a-InGaZnO4 (cooling rate 270 K/ps), O atom (bonded to 2 Ga and 1 Zn; 3.11 Å from the defect) at an O vacancy (charge 0; the missing O was bonded to 2 In, 1 Ga and 1 Zn; nearest metals Ga at 1.5 Å, Zn at 2.2 Å, In at 2.3 Å, In at 2.8 Å and Ga at 3.3 Å) / r²SCAN (remark: not checked against measurements; a learned potential made the glass; with the core hole its sign may differ) / initial-state contribution to the O 1s binding energy shift from the average over O atoms in the defect-free film: 0.07 eV / change in the atom's initial-state O 1s binding energy on introducing the defect: -0.07 eV